A surface Ru atom (bonded to 9 Ru, and to F of the adsorbate; level with the adsorbate-free surface's top heavy atom; one of 4 alike) beside intact adsorbed MoF6 on clean Ru(0001) (at a coverage of 0.99/nm²) was studied in r2SCAN+rVV10 (remark: at best metastable, as a reacted form is lower), where its Ru-Ru bond length (min) equals 2.58 angstrom, its longest Ru–Ru bond length equals 2.73 angstrom and its d(Ru–F_ads) equals 2.19 angstrom.